Calculated properties

Q: What does r²SCAN give for Y5Pd2Bi (I4/mcm)?
A: The wavelength (dip in reflectance) is 460 nm and the reflectance (dip in reflectance) is 34 %.

Task: estimate the r2SCAN+rVV10 result for Nd3S2Cl5 (P21/c).
Answer: electron density of states mass 3.7 m_e, effective density of conduction states at 300 K 1.8e+20 per cm³, distance to the next conduction band 0.00 eV, hole mass 7.7 m_e, hole density of states mass 9.1 m_e and effective density of valence states at 300 K 6.9e+20 per cm³

Task: estimate the r²SCAN result for Ca$_2$Ga$_4$Ir$_5$ (Fmmm).
Answer: electrons per atom (filled shells, Ir 5d) 8.2, band centre from the Fermi level (filled shells, Ir 5d) -2.40 eV, electrons per atom (filled shells, Ga 4s) 1.2, band centre from the Fermi level (filled shells, Ga 4s) -7.02 eV, electrons per atom (filled shells, Ga 4p) 2.3 and band centre from the Fermi level (filled shells, Ga 4p) -3.46 eV

Q: What does r²SCAN give for BIrNi$_2$Y (P4/mmm)?
A: The resistivity times mean free path along worst axis is 20.7 ×10⁻¹⁶ Ω m².